First-principles data

* (2×2)-O_fcc/Ir(111) at θ_O = 0.25, surface Ir atom (bonded to 9 Ir, and to N of the adsorbate; 1.1 Å below the adsorbate-free surface's top heavy atom) beside reacted Co(CO)3(NO) (split into C2CoNO3 (on Ir) and CO (on Ir and O)), adsorbed at a surface density of 0.98 × 10¹⁴ per cm²: PBEsol ΔSCF on r2SCAN+rVV10 geometries (remark: its lab check passed, but had no case like this; other products may be lower) Ir 4f7/2 binding energy (referenced to the Fermi level, calibrated to one measured line) 60.70 eV, EB(Ir 4f7/2) − EB(substrate Ir 4f7/2) -0.11 eV